First-principles data

* GaN (10-10) slab with every top Ga bonded to one NH$_2$ and every top N to one H, after swapping 4.1 NH$_2$/nm² for Cl, surface area of 0.99 nm² per cell: r2SCAN+rVV10 mean Bader charge of added Cl bonded to 1 Ga -0.65 e, average Cl-Ga distance for added Cl with 1 bonded Ga neighbors 2.218 Å
* non-crystalline Si$_3$N$_4$ with surface concentrations [NH$_2$] = 4.3 nm⁻² and [NH] = 4.3 nm⁻², etch step (*N)SiF3 + HF(g) + HF(g) → *NH + HF(g) + SiF4(g) (HF breaking the last Si-N back bond, with a second HF as the proton's relay; once the site has reacted with 2 HF), four-coordinate Si site, Si-F = 1.57/1.58/1.59 Å and Si-N = 1.68 Å in the initial state, 1.68 Å bond dissociates, 1.16 nm² periodic cell: rev-vdW-DF2//r2SCAN+rVV10 (remark: r2SCAN+rVV10 missed its lab check on barriers; a barrierless path may exist; a higher saddle may lie on the way; its edge-sharing tetrahedra may be unusually reactive; one patch of a glass that a learned potential made; one site of one small amorphous model; the by-product is still bonded; the reference surface relaxed to a lower form; the saddle covers only a later part of the step; the saddle covers only part of the step; the surface is metastable, as it has a lower form) reverse activation barrier with respect to the adsorbed final state 0.52 eV
* [Co(H$_2$O)$_6$]³⁺ + C$_6$H$_4$N$_3$⁻ ⇌ [Co(C$_6$H$_5$N$_3$)(OH)(H$_2$O)$_4$]²⁺ + H$_2$O in water, ligand, in any protonation state: benzotriazole: ωB97M-V/SMD//B3LYP-D4 with no outer waters (remark: this method missed its lab check; the method's mean absolute error on like measurements is 9.3 log units) log10 of the stability constant at 25 °C 21.2, standard Gibbs free energy of reaction at 25 °C -120.9 kJ mol⁻¹
* atomic zinc at the coherent boundary between (111)-oriented Cu and two-layer h-BN, A = 0.66 nm² per solute, coincidence lattice of 1:1 surface meshes, azimuthal rotation 0°, BN strained by 0.7% and 0.7%: RPBE+D4 (remark: not checked against measurements; an idealized interface, with no sites tried inside the BN) ΔE$_{seg}$ for the most stable segregation site, bulk Cu substitutional reference (negative = attractive) -0.28 eV
* PtAl (P2$_1$3, #198), freestanding 0.73 nm thick membrane with (100) surface orientation, made, 6-atomic-layer slab, both sides Al/Pt-terminated and cleaved 0.92 Å above the next Al/Pt plane, top side covered by an ordered H overlayer (4.2 atoms nm⁻²), at 300 K, current parallel to the less conductive in-plane <100> axis: RPBE on rescaled r2SCAN geometries (remark: not checked against measurements) conductance per unit width in the ballistic limit 3.29 G₀/nm, ballistic conductance per unit cross-sectional area 0.344 ×10¹⁵ S/m², specific ballistic conductance (G/A) divided by its bulk value 1.48, σ/σ$_{bulk}$ (same constant τ) 1.28, ballistic conductance normalised by that of the bare film for the same transport direction 0.703
* third transition state in the aqueous cleavage of the Ge-Ge bond of Ge(GeH3)(OH)2-GeH3 (a cluster model of germanium) by OH⁻, 4 further explicit waters, etchant at 1 mol/L, associative path; at this point: H transfer: ωB97M-V/SMD//B3LYP-D4 IAO charge on the central Ge atom 1.31 e, leaving-germanium IAO charge -0.08 e
* In-Ga-O in the amorphous phase (In:Ga at. ratio 1:2), Ga atom (bonded to 4 O at 1.82 to 1.87 Å), non-defective cell, melt-quench realization 4: r2SCAN with semicore states (remark: such values missed their lab check; a learned potential made the glass) ⁷¹Ga QCC (C_Q) -21.2 MHz
* α-cristobalite SiO2(101) with 4.9 single silanols per nm², band of the O-H stretch of weakly hydrogen-bonded OH bonded to Si (4 modes per cell) at the reacting site before the step O-MoOCl3* + H2O → O-MoOCl2(OH)* + HCl (earlier: MoOCl4 binds at O-H and loses Cl as HCl), 1.6 nm² cell: r2SCAN+rVV10 (remark: not checked against measurements) IR band intensity per simulation cell (electric field along the surface normal) 130 km/mol
* monoclinic hafnium oxide (P2$_1$/c, #14), Sc dopant on a Hf site next to a N dopant on an O site, charge +1, spin 1/2, on the O site with 3 Hf at a mean 2.08 Å, about C1 symmetry, nucleus: N with 1 O at 1.39 Å, 1 Sc at 2.13 Å and 1 Hf at 2.22 Å, part of the defect and with the most spin: r2SCAN on HSE06 geometries (remark: in a test radical the isotropic part was over 25% off the all-electron value) a$_{iso}$(¹⁴N) 58.6 MHz, nitrogen-14 anisotropic hyperfine parameter (A∥ − a)/2 40.7 MHz
* amorphous In-Ga-Zn oxide (In:Ga:Zn = 1:3:2), O atom (neighbours In at 2.05 Å (which has 5 O), In at 2.08 Å (5 O), Zn at 2.22 Å (5 O)), defect-free, quenched sample 7, 1 eV broadening, energy scale calibrated to ZnO's measured peak: r2SCAN with a full core hole (remark: such values missed their lab check; a learned potential made the glass) oxygen K-edge XAS onset (0.25 Mb cross-section threshold) 530.41 eV, centroid energy of the O K-edge absorption spectrum between 528 and 548 eV 537.94 eV, oxygen K-edge absorption peak energy (1st of 3 peaks) 531.8 eV, hν at the 2nd of 3 O K-edge absorption maxima 537.0 eV, O K-edge photoabsorption peak location (no. 3 of 3) 542.0 eV
* palladium monosilicide (Pnma, #62): PBEsol + non-self-consistent spin-orbit coupling on rescaled r2SCAN geometries (remark: not checked against measurements) bulk Sharvin conductance per unit area in the [100] direction at 300 K 0.601 ×10¹⁵ S/m²
* zinc oxide, interstitial H next to an In dopant on a Zn site, total magnetic moment 1 μB for q = +1 and 0 μB for q = 0, metastable configuration at q = +1: HSE06 hybrid DFT (remark: one charge is never the lowest (negative U); the pair isn't bound at some charges) configuration-coordinate difference ΔQ between the q = +1 and q = 0 equilibrium geometries 2.59 amu^½ Å, maximum ionic displacement between the +1 and 0 charge states 0.27 Å
* gas-phase dissociative electron attachment e⁻ + Ge(allyl)Me3 → Ge(allyl)Me2 + CH3⁻: CCSD(T)//ωB97X-D3(BJ) (remark: not checked against measurements) thermochemical threshold at 0 K 3.40 eV
* single H atom on RuSi (CsCl type) (110) terminated by both Ru and Si, with 10.3 preadsorbed O per nm², in-plane cell area 0.97 nm²: rev-vdW-DF2 (remark: the surface itself rearranges; the layer has a lower arrangement that the search missed; may include a further rebuilding of the surface) closest H(ads)–Ru(surf) contact 1.63 Å
* amorphous InGaZnO_x (In/Ga/Zn molar ratio 4/1/1), In atom (neighbours O at 2.15, 2.16, 2.18, 2.26, 2.28 and 2.31 Å; nearest metal In at 3.14 Å; 2.4 Å from the defect) at an O vacancy with one H 4.2 Å away (charge 0; as H on metal; the missing O was bonded to 1 In and 2 Ga; the metals nearest to the vacant site are In at 1.9 Å, Zn at 2.0 Å, In at 2.4 Å, In at 2.5 Å and Ga at 3.4 Å): HSE06 on r2SCAN geometries (remark: a learned potential made the glass; the structure isn't a minimum in HSE06; this form is never the stable one in HSE06) integrated s spin density within the atom's PAW sphere -0.001 electrons, atomic p spin population (PAW sphere) -0.001 electrons, spin-up minus spin-down d occupation in the atom's PAW sphere 0.001 electrons
* amorphous In-Ga-Zn oxide (In:Ga:Zn = 1:1:4), O atom (of those within 4 Å) whose 1s level changes most at an O vacancy holding one H (charge -1; with two electrons trapped on metals): LAK ΔSCF on r2SCAN geometries (remark: not checked against measurements; a learned potential made the glass; most sites may ionize in a larger cell; some sites include a lasting rearrangement of the glass; most sites are probably less stable than at charge +1) O 1s ΔBE spread (1σ over 22 sites) 0.56 eV
* rutile TiO$_2$ codoped with 1 Zn_Ti and 2 F_O per 16 f.u., lowest-energy configuration found, relaxed to zero stress, space group C2/m: DD-PBE0 on r2SCAN+rVV10 geometries (remark: not checked against measurements) theoretical band-gap energy 3.24 eV
* O vacancy decorated with 2 F atoms near the amorphous La$_2$O$_3$/amorphous SiO$_2$ interface, within non-crystalline La$_2$O$_3$, 1.8 Å from interface no. 1: HISS (remark: one site in one model; a metastable level in HSE06; includes a wider rearrangement of the stack; the same calculation in HSE06 missed its lab check) E$_t$ − E$_v$ (+1/0), a-La$_2$O$_3$ 1.74 eV
* cleavage of the Si–N bond of the silicon nitride cluster model SiF$_3$-N(SiH$_3$)$_2$ by H$_3$PO$_4$ in aqueous solution, 2 additional explicit water molecules, 1 M etchant, associative pathway, not the lowest path found: ωB97M-V/C-PCM//B3LYP-D4 (remark: this method missed its lab check; ωB97M-V's Si-N barriers are far below those from measured etch rates) Gibbs energy of activation at 25 °C taken as the largest increase from the reactants or any preceding minimum 46.3 kJ mol⁻¹
* GaAl$_7$N$_8$ (Cm, #8), Re dopant on an Al site, ordered compound, not a random alloy, Wyckoff site 4b, 4 × N at d$_{avg}$ = 1.89 Å: DD-RSH-CAM highest stable charge state 4 e
* MgZnO$_2$ in space group Pmc2₁ doped to 2.6×10²¹ cm⁻³ with W on the Mg sublattice (12.5% of sites), ordered alloy, neutral dopants in a periodic supercell, undoped r2SCAN lattice parameters, without SOC: r2SCAN meta-GGA (remark: not checked against measurements; the host is distorted throughout the cell; the conduction band edge is ill-defined) doping-induced shift of the lowest majority-spin CBM sublevel -1.336 eV, spectral weight (lowest level of the split CB edge, majority spin) 46 %, doping-induced shift of the second-lowest majority-spin CBM sublevel 0.972 eV, spectral weight of the second-lowest component of the split conduction band edge, spin majority 43 %
* short-circuited metal-insulator-metal stack (metal: Mo(110), insulator: wurtzite Al$_{0.67}$Sc$_{0.33}$N(0001)), 8 cation planes thick, ordered alloy with zigzag chains of the rarer cation, bcc Mo strained to fit the film, single domain, with In in place of all the outermost cations at its top interface, polarized away from the top interface: r2SCAN+rVV10 (remark: not checked against measurements) mean out-of-plane polar cation–anion off-centring in the bulk material 0.50 Å
* amorphous In-Ga-Zn oxide (In:Ga:Zn = 2:1:2), H atom (neighbours In at 1.92 Å (which has 5 O), In at 1.92 Å (4 O); nearest O at 2.52 and 2.71 Å) at an O vacancy holding one H (charge -1; as H on metal; the missing O was bonded to 3 In and 1 Ga; nearest metals Ga at 1.8 Å, In at 2.2 Å, In at 2.4 Å, In at 2.5 Å and Ga at 3.4 Å): LAK on r2SCAN geometries (remark: such values missed their lab check, which had only other elements; a learned potential made the glass; it may ionize in a larger cell; metals trap two of the electrons, and in HSE06 such forms are almost never as stable as charge +1; the sign means little, as η is near 1) electric quadrupole coupling constant C_Q of the ²H nucleus -0.035 MHz, electric-field-gradient (EFG) asymmetry η 0.92
* sulfur vacancy near the interface between hexagonal BN and monolayer MoS$_2$, within 1L MoS$_2$, 1.5 Å away from interface no. 1: TASK (remark: one site in one model; one charge is only metastable; the defect moves or rebonds away from this site; includes a wider rearrangement of the stack; the same calculation in HSE06 missed its lab check) Fermi level at the +1/0 charge-state crossover, relative to the monolayer MoS$_2$ VBM -0.11 eV